1. FrVOF3 (P4bm): r²SCAN+rVV10 theoretical direct gap E_g^dir 2.17 eV